tetragonal ordered PbSe0.5Te0.5(100) surface (I4_1/amd), t_film = 9.4 Å
functional: HSE06
surface energy: 0.2 J/m²

orthorhombic BaSrCdAs2 (barium strontium cadmium arsenide) (Cmc2_1), (100)-oriented surface, t_film = 9.0 Å
functional: HSEsol
remark: doubtful: it includes the strain energy of another functional's geometry
surface energy: 0.9 J/m²